Calculated properties

With DFT-LDA, we obtain for PtW3S6Se2 [P3m1] a density of electronic states g(E) within roughly 0.4 eV on either side of the Fermi level of 0.371 states/eV per atom.
Calculations on CaCuAuSn2 [P2/c] with DFT (PBEsol) yield a density of electronic states g(E) within roughly 0.4 eV on either side of the Fermi level of 0.383 states/eV per atom.
Calculations on Pd5Ni5Ta2 [Pmmm] (-3% strain applied along the [010] axis) with optB88-vdW yield a density of electronic states g(E) within roughly 0.4 eV on either side of the Fermi level of 0.760 states/eV per atom.
Calculations on TaRuW2Mo2 [I4/mmm] (on the lattice of TaTiW2Mo2) with HSEsol yield a density of electronic states g(E) within roughly 0.4 eV on either side of the Fermi level of 0.727 states/eV per atom.
With DFT (PBEsol), we obtain for SnGe5 [P2_1/m] (+1.5% equibiaxial strain in (001), other strain components zero) a density of electronic states g(E) within roughly 0.4 eV on either side of the Fermi level of 0.078 states/eV per atom, an energy relative to the unstrained structure of 4.720 meV per atom and a mean in-plane stress σ∥ (positive = tensile) of 2.132 GPa.
Calculations on LuSe5 [Cmcm] (external pressure of 4.5 GPa) with TASK yield a density of electronic states g(E) within roughly 0.4 eV on either side of the Fermi level of 0.375 states/eV per atom.
With DFT (r2SCAN), we obtain for Cu4SiGeTe6 [Cm] (-2.4% biaxial strain in the (100) plane) a density of electronic states g(E) within roughly 0.4 eV on either side of the Fermi level of 0.211 states/eV per atom, an energy relative to the unstrained structure of 11.29 meV per atom and a mean in-plane stress σ∥ (positive = tensile) of -2.954 GPa.
With vdW-DF-cx, we obtain for Pd2ZrSi3 [I4/mmm] (cell parameters taken from ZrNi2Si3) a density of electronic states g(E) within roughly 0.4 eV on either side of the Fermi level of 0.310 states/eV per atom.
Calculations on GaAlZr12O2 [R-3] (+1.5% equibiaxial strain in (0001), other strain components zero) with DFT (r2SCAN) yield a density of electronic states g(E) within roughly 0.4 eV on either side of the Fermi level of 0.816 states/eV per atom, an energy relative to the unstrained structure of 6.729 meV per atom and a mean in-plane stress σ∥ (positive = tensile) of 3.679 GPa.
Calculations on Ag2Pt9Cr [P4/mmm] with DFT (PBEsol) (remark: doubtful) yield a density of electronic states g(E) within roughly 0.4 eV on either side of the Fermi level of 1.045 states/eV per atom and a largest on-site spin moment of 2.370 μ_B.
Calculations on W3Zr3C5 [Cm] (+2% (001) biaxial strain) with rev-vdW-DF2 yield a density of electronic states g(E) within roughly 0.4 eV on either side of the Fermi level of 0.386 states/eV per atom, an energy relative to the unstrained structure of 13.07 meV per atom and a mean in-plane stress σ∥ (positive = tensile) of 8.216 GPa.
Calculations on LiRu2Mn [R-3m] (external pressure of 9 GPa) with DFT (r2SCAN) yield a density of electronic states g(E) within roughly 0.4 eV on either side of the Fermi level of 0.900 states/eV per atom and a largest on-site spin moment of 2.172 μ_B.
Calculations on VO [F-43m] with hybrid DFT (HSE06) (remark: not the ground state) yield a density of electronic states g(E) within roughly 0.4 eV on either side of the Fermi level of 0.340 states/eV per atom, a spin polarization ratio near the Fermi energy of -15.04 %, a largest on-site spin moment of 1.875 μ_B and an energy per atom referenced to the R-3m structure of -411.0 meV per atom.
Calculations on Sn3YN4 [P6_3/mmc] with DFT (r2SCAN) yield a density of electronic states g(E) within roughly 0.4 eV on either side of the Fermi level of 0.083 states/eV per atom.
With DFT (PBEsol), we obtain for CrVB2 [P-1] a density of electronic states g(E) within roughly 0.4 eV on either side of the Fermi level of 0.525 states/eV per atom and an energy relative to the C2/m ordering of -5.304 meV per atom.
With rev-vdW-DF2, we obtain for Zr2TiMoS8 [P-3m1] a density of electronic states g(E) within roughly 0.4 eV on either side of the Fermi level of 0.308 states/eV per atom.